DFT results

ScYO4(010) (No. 8), thickness t = 8.9 Å
functional: r²SCAN
ionisation energy: 4.4 eV